Simulation summary

Task: estimate the harmonic transition-state theory on r²SCAN+rVV10//rev-vdW-DF2 result for the reaction COH* → OH* + C* on Mo(110) (remark: the same calculation in rev-vdW-DF2 missed its lab check on barriers).
Answer: log10 kf(200 °C) in s⁻¹ 4.7, log10 kf(300 °C) in s⁻¹ 6.0, log10 kf(400 °C) in s⁻¹ 7.0 and log10 kb (s⁻¹ per site, unit coverages) at 300 °C -7.7

Q: What does harmonic transition-state theory on optB88-vdW//rev-vdW-DF2 give for the reaction Ir(chd)* → Ir* + chd* on Ir(111) (chd: 1,3-cyclohexadiene) (remark: the same calculation in rev-vdW-DF2 missed its lab check on barriers; DFT didn't follow the whole path)?
A: The log10 kf(200 °C) in s⁻¹ is 0.1, the log10 kf(300 °C) in s⁻¹ is 2.0, the log10 kf(400 °C) in s⁻¹ is 3.3 and the log10 kb (s⁻¹ per site, unit coverages) at 300 °C is 8.1.

Q: What does harmonic transition-state theory on RPBE//rev-vdW-DF2 give for the H-transfer step from adsorbed CH3O to the Pt(111) surface, CH3O* → HCHO* + H*?
A: The log10 kf(200 °C) in s⁻¹ is 13.0, the log10 kf(300 °C) in s⁻¹ is 13.0, the log10 kf(400 °C) in s⁻¹ is 13.0 and the log10 kb (s⁻¹ per site, unit coverages) at 300 °C is 9.7.

Task: estimate the harmonic transition-state theory on rev-vdW-DF2 result for loss of one H atom from adsorbed SiH3Br to the surface, forming SiH2Br* and H*, on Si-terminated TaSi2(10-12) (remark: this method missed its lab check on barriers; it probably has a faster way to split).
Answer: log10 kf(200 °C) in s⁻¹ 6.8, log10 kf(300 °C) in s⁻¹ 7.6, log10 kf(400 °C) in s⁻¹ 8.2, log10 kb (s⁻¹ per site, unit coverages) at 300 °C -0.7 and log10 of the reaction probability per gas-surface collision at 300 °C -4.9

Task: estimate the harmonic transition-state theory on r²SCAN+rVV10//rev-vdW-DF2 result for the reaction Mo(NH3)F4* → MoF4* + NH3* on Mo/N-terminated β-Mo2N(001) (remark: the same calculation in rev-vdW-DF2 missed its lab check on barriers; may include the slab's own magnetism; the barrier may be too low, as DFT didn't follow the whole path).
Answer: log10 kf(200 °C) in s⁻¹ 0.8, log10 kf(300 °C) in s⁻¹ 2.8 and log10 kf(400 °C) in s⁻¹ 4.3

Q: What does harmonic transition-state theory on rev-vdW-DF2 give for Ti(CH3)Cl2(ads) → TiCl2(ads) + CH3(ads) on Al3Ti(110) with Al termination (remark: this method missed its lab check on barriers)?
A: The log10 kf(200 °C) in s⁻¹ is 8.1, the log10 kf(300 °C) in s⁻¹ is 9.1, the log10 kf(400 °C) in s⁻¹ is 9.8 and the log10 kb (s⁻¹ per site, unit coverages) at 300 °C is 9.8.

Task: estimate the harmonic transition-state theory on RPBE//rev-vdW-DF2 result for AlH(CH2CHCH2)(a) → AlH(a) + CH2CHCH2(a), CoAl(110), Al/Co termination (remark: the barrier may be too low, as DFT didn't follow the whole path).
Answer: log10 kf(200 °C) in s⁻¹ 3.2, log10 kf(300 °C) in s⁻¹ 5.1, log10 kf(400 °C) in s⁻¹ 6.4 and log10 kb (s⁻¹ per site, unit coverages) at 300 °C 3.1

Task: estimate the harmonic transition-state theory on optB88-vdW//rev-vdW-DF2 result for the reaction cyclo[C(C(C)(CH2))CH(O)CHC(C)CHCH]* + O* → cyclo[C(C(C)(CH2))CH(O)CC(C)CHCH]* + OH* on Ru(0001) (remark: the same calculation in rev-vdW-DF2 missed its lab check on barriers).
Answer: log10 k_fwd (s⁻¹ per site, unit coverages) at 200 °C -9.2, log10 k_fwd (s⁻¹ per site, unit coverages) at 300 °C -5.2, log10 k_fwd (s⁻¹ per site, unit coverages) at 400 °C -2.4 and log10 kb (s⁻¹ per site, unit coverages) at 300 °C 7.7